crystal & space group & method & remark & energy relative to the composition-weighted average of GaTe and AlTe in their C2/m forms [meV per atom] \\
\hline
Al5GaTe6 & Cm & r²SCAN+rVV10 & doubtful: it includes the strain energy of another functional's geometry & -3.118 \\
AlGa5Te6 & Cm & r²SCAN+rVV10 & doubtful: it includes the strain energy of another functional's geometry & -3.510 \\